Calculated properties

r²SCAN predicts that AlInIr4Mn2 in P4/mmm, no. 123 has a net spin moment of 1.04 μ_B/atom.
MS2 gives MoRu2Ni in P4/mmm (+1.6% uniaxial strain along [100]) a N(E) within ~0.2 eV of E_F of 0.566 states/eV per atom and a mean magnitude of the group velocity on the Fermi surface of 5.116 10⁵ m/s.
HSE06+D3 gives ZrS2 in P63mc a lattice constant a of 3.663 angstrom, a lattice constant c of 12.13 angstrom, a crystallographic density D_x of 3.661 g cm⁻³, a mean nearest-neighbor separation of 2.556 angstrom, a minimum first-shell distance around Zr of 2.556 angstrom and a d_max from Zr to its first coordination shell of 2.556 angstrom. In the lab, ZrS2 (hexagonal, P-3m1) shows a density of 3.87 g/cm³.
MACE-MPA-0+D3(BJ) (machine-learned potential) predicts that CB4Cl6O in R3m, no. 160 (remark: doubtful: it relaxed to a cell whose proportions differ from the given one's by over 8%; without LO-TO splitting) has a highest phonon wavenumber at q = 0 (without LO–TO splitting) of 2123 cm⁻¹.